Calculated properties

Task: estimate the r2SCAN result for Cu substituting for Si at the Σ7 (321)[-111] symmetric tilt grain boundary in diamond-cubic Si (q = 0, areal solute density of 1 per 1.66 nm²) (remark: not checked against measurements).
Answer: ΔE$_{seg}$ for the most stable segregation site, bulk Si substitutional reference (negative = attractive) -1.28 eV